When LiLuSTe [P3m1] is calculated with DFT-HSE06, the calculated bandgap energy is 2.49 eV. When palmierite-type Ba3Nb2O8 [R-3m] is calculated with GLLB-SC, the calculated bandgap energy is 7.78 eV. When orthorhombic TiGeO4 [C2221] is calculated with B3LYP, the calculated bandgap energy is 6.10 eV. When MgZnTe2 [P-4m2] (-2.4% uniaxial strain along [001]) is calculated with DD-r²SCANH, the calculated bandgap energy is 2.75 eV.